First-principles data

According to DFT-HSE06, GeSiC (P-3m1) has a DOS within ~0.2 eV of EF of 0.037 states/eV per atom.
According to DFT-HSE06, VPtGe (P21/m) ((100) biaxial strain, ε∥ = +4.5%, ε⊥ = 0) has a DOS within ~0.2 eV of EF of 0.391 states/eV per atom, an energy difference ΔE with respect to the unstrained lattice of 74.48 meV atom⁻¹ and a mean biaxial stress (tension positive) of 16.34 GPa.
According to DFT-r2SCAN, TaPt2 (Immm) has a DOS within ~0.2 eV of EF of 0.498 states/eV per atom, a Fermi velocity averaged over the Fermi surface of 6.323 10⁵ m/s, a polarization-averaged intraband plasma energy of 6.134 eV and a directionally averaged resistivity–mean free path product of 9.307 10⁻¹⁶ Ω m².
At the DFT (LDA) level, HfTa2S5Se (P3m1) shows a DOS within ~0.2 eV of EF of 0.443 states/eV per atom.
At the DFT-PBEsol level, Cu3Au2Sn (C2/m) shows a DOS within ~0.2 eV of EF of 0.298 states/eV per atom.
According to r2SCAN+rVV10, VCrB2 (Amm2) has a DOS within ~0.2 eV of EF of 0.517 states/eV per atom and a Fermi velocity averaged over the Fermi surface of 3.686 10⁵ m/s.
According to HSEsol, AgSn2 (Fm-3m) (remark: doubtful) has a DOS within ~0.2 eV of EF of 0.483 states/eV per atom and a Fermi velocity averaged over the Fermi surface of 11.50 10⁵ m/s.
At the DFT-r2SCAN level, Zr2VAl3 (R-3m) (uniaxial strain ε = +1.2% along [0001]) shows a DOS within ~0.2 eV of EF of 0.733 states/eV per atom, a spin polarization around the Fermi energy of 0.58 %, a highest spin moment of any atom of 1.401 μ_B, an energy difference ΔE with respect to the unstrained lattice of 1.617 meV atom⁻¹ and a stress along the uniaxial loading direction (positive for tension) of 2.402 GPa.
At the DFT (LDA) level, ScPd2Cu (P4/mmm) shows a DOS within ~0.2 eV of EF of 0.383 states/eV per atom and a Fermi velocity averaged over the Fermi surface of 2.398 10⁵ m/s.
At the DFT-HSE06 level, LaCuZnAl2 (I-4m2) (keeping the LaAuZnAl2 lattice) shows a DOS within ~0.2 eV of EF of 0.353 states/eV per atom.
At the SG4 level, Sb2AlP2As (P-3m1) (remark: doubtful: the k-mesh, or the interpolation on it, may be too coarse) shows a DOS within ~0.2 eV of EF of 0.380 states/eV per atom.
At the vdW-DF-C09 level, TiIr5P (P4/mmm) (keeping the TiPt5P lattice) shows a DOS within ~0.2 eV of EF of 0.577 states/eV per atom.
At the WC level, Pd7Cu (Fm-3m) (remark: doubtful) shows a DOS within ~0.2 eV of EF of 1.514 states/eV per atom.
At the DFT-r2SCAN level, TiTa2Ir (P42/mmc) shows a DOS within ~0.2 eV of EF of 0.678 states/eV per atom.
At the revTPSS level, LaFe2C2 (I4/mmm) (ε_biax = +4.5% in the (001) plane) shows a DOS within ~0.2 eV of EF of 0.533 states/eV per atom.
At the DFT-HSE06 level, WMoSi3C5 (R3m) shows a DOS within ~0.2 eV of EF of 0.241 states/eV per atom.